formula; symmetry; case; method; result
löllingite-type RuAs2; -; -; PBE; calculated smallest direct gap 0.822 eV
tetragonal Si3Ge5; P-42m; neutral Si vacancy (site 1 of 2), (001)-oriented, in-plane biaxial strain of -1%, supercell size 32 atoms; PBEsol; calculated gap between filled and empty levels 0.000 eV